Q: What does DFT-r2SCAN give for a (010) film of TaMo (about 9 Å thick ({110} on the underlying cubic axes))?
A: The calculated band gap is 0.0 eV.

Q: What does DFT-PBEsol give for AlLiS2(11-20) (P3m1, No. 156) (11.3-Å-thick slab)?
A: The electron affinity is 3.7 eV.